* amorphous In-Ga-Zn-O (In:Ga:Zn = 1:1:4), Ga atom (bonded to 4 O at 1.83 to 1.88 Å), defect-free, quenched sample 4: r2SCAN with semicore states (remark: such values missed their lab check; a learned potential made the glass) quadrupole interaction constant C_Q of the ⁷¹Ga nucleus -17.8 MHz
* amorphous InGaZnO4 (cooled at 3 K/ps), Zn atom (neighbours O at 1.92, 2.10 and 2.11 Å; H at 1.58 Å; nearest metal Ga at 2.94 Å; 1.58 Å from the defect) at an O vacancy holding one H (charge -1; as H on metal; the missing O was bonded to 1 Ga and 3 Zn; nearest metals Zn at 2.0 Å, Ga at 2.0 Å, In at 2.1 Å, Zn at 2.8 Å and Ga at 2.9 Å): HSE06 on r2SCAN geometries (remark: such values missed their lab check; a learned potential made the glass; metals trap two of the electrons, and in HSE06 such forms are almost never as stable as charge +1) nuclear quadrupole coupling constant C_Q of ⁶⁷Zn -39.0 MHz, quadrupole asymmetry parameter η 0.84